Simulation summary

r2SCAN predicts that SnNbO₄ (Cm, monoclinic) has a formation enthalpy of -2.31 eV per atom.

r2SCAN predicts that Pr₃Si₂S₈I (C2/c, monoclinic) (calculated at 300 K) has an a-axis phonon thermal conductivity κph of 0.96 W m⁻¹ K⁻¹, a κph ∥ b of 1.1 W m⁻¹ K⁻¹ and a lattice thermal conductivity along the c axis of 1.1 W m⁻¹ K⁻¹.

r2SCAN predicts that AlSiCN (P3m1, trigonal) (remark: without LO-TO splitting) has an ω_max(Γ) of 801 cm-1.

r2SCAN predicts that BaGe₄O₉ (P321, trigonal) has a compressive thermal stress along a per unit temperature rise in a fixed cell at 300 K of 1.5 MPa/K, a thermal pressure slope ∂Pth/∂T along b at 300 K of 1.5 MPa/K and a thermal pressure coefficient along the c axis at 300 K of 1.6 MPa/K.